Simulation summary

When tetragonal NbTaSc2Ge2 (P-4m2, No. 115) is calculated with PBEsol+DMFT, the calculated band-gap energy is 0.00 eV.

When In5N2PAs2 (R3m) is calculated with PET-OMat-S (machine-learned potential), the atomic volume is 23.1 Å3/atom.

We ran HISS on NbV2Zn3 (C2/m) (on the lattice of NbV2Al3) and found that its density of states within about 0.2 eV of the Fermi energy is 0.460 states/eV per atom.

When MgZr3O (Pm-3m) is calculated with HSE06, the calculated band-gap energy is 0.00 eV.